At the rev-vdW-DF2 with spin-orbit coupling level, a stack of two identically oriented MoSi<sub>2</sub>N<sub>4</sub> monolayers in the AbBcBbA BcCaCcB arrangement (ε<sub>biaxial</sub> = +2%, registry given bottom first, anions in caps) (remark: not checked against measurements) shows a calculated energy band gap of 1.15 eV.